First-principles data

## Cu (space group Fm-3m), Si-C pair (Si on Cu's site and interstitial C), 108-site supercell, 4.04 Å apart, sharing 1 host neighbour, C beside 6 Cu
r2SCAN results
remark: not checked against measurements
binding energy E_b (positive values indicate an attractive interaction): 0.009 eV